{"compound": "an O dangling bond (backed by two Al) with F in place of the O near the interface of amorphous Al2O3 on monolayer WSe2", "system": "1.3 Å into the amorphous Al2O3 from interface 1", "method": "HISS", "remark": "one site in one model; shallow levels aren't counted", "lowest-energy charge state throughout the monolayer WSe₂ gap [e]": 0.00}